Simulation summary

formula, space group, functional, result
Pd2PtAu, R-3m, DFT-r2SCAN, interband ε2 (0.5 eV) 118; interband ε2 (0.75 eV) 61; interband ε2 (1 eV) 37; interband ε2 (1.25 eV) 33; interband ε2 (1.5 eV) 29; interband ε2 (2 eV) 19
LaPtSi, P2_13, DFT-r2SCAN, interband ε2 (0.5 eV) 48; interband ε2 (0.75 eV) 29; interband ε2 (1 eV) 21; interband ε2 (1.25 eV) 19; interband ε2 (1.5 eV) 19; interband ε2 (2 eV) 26
ScRh2Ge, I4/mmm, DFT-r2SCAN, interband ε2 (3 eV) 16; interband ε2 (5 eV) 13
In3Te2Se2, C2/m, r2SCAN+rVV10, interband ε2 (3 eV) 17; interband ε2 (5 eV) 10
ThScZn2Ga2, P-3m1, DFT-r2SCAN, interband ε2 (3 eV) 16; interband ε2 (5 eV) 11
AgGa, Pnma, DFT-r2SCAN, interband ε2 (0.5 eV) 50; interband ε2 (0.75 eV) 37; interband ε2 (1 eV) 44; interband ε2 (1.25 eV) 59; interband ε2 (1.5 eV) 57; interband ε2 (2 eV) 29
La8NiRh2C, P2/m, DFT-r2SCAN, interband ε2 (3 eV) 12; interband ε2 (5 eV) 5.4
Y4Si7, Pmm2, DFT-r2SCAN, interband ε2 (3 eV) 15; interband ε2 (5 eV) 9.0
NbVMoRu, F-43m, DFT-r2SCAN, interband ε2 (3 eV) 26; interband ε2 (5 eV) 15
Ca3Ni4Cu2, C2/m, DFT-r2SCAN, interband ε2 (0.5 eV) 49; interband ε2 (0.75 eV) 40; interband ε2 (1 eV) 33; interband ε2 (1.25 eV) 25; interband ε2 (1.5 eV) 21; interband ε2 (2 eV) 13
VMoCoPt, Pmmm, DFT-r2SCAN, interband ε2 (3 eV) 26; interband ε2 (5 eV) 8.2
Th4Si2AsSe, I4/mmm, r2SCAN+rVV10, interband ε2 (0.5 eV) 32; interband ε2 (0.75 eV) 15; interband ε2 (1 eV) 7.2; interband ε2 (1.25 eV) 6.6; interband ε2 (1.5 eV) 7.9; interband ε2 (2 eV) 11